## hydroxyl-covered monoclinic HfO₂(-111) with OH densities of 2.3 nm⁻² (terminal) and 2.3 nm⁻² (bridging), surface Hf atom (bonded to 6 O, and to O of the adsorbate; 1.8 Å below the adsorbate-free surface's top heavy atom) beside intact adsorbed BuOH, at a coverage of 0.76/nm²
PBEsol ΔSCF on r2SCAN+rVV10 geometries results
remark: its lab check passed, but had no case like this; its calibration, in a metal, may not carry over; less sure for a transition metal in a compound
core-level Hf 4f7/2 binding energy (from the vacuum level of the adsorbate-free surface, calibrated to one measured line): 21.11 eV